DFT results

At the HSE level, AlAs5B2Ga2 [P1] (remark: doubtful: it includes the strain energy of another functional's geometry) shows a total energy with respect to the Cm configuration with 42% unlike-atom pairs of -2.422 meV/atom.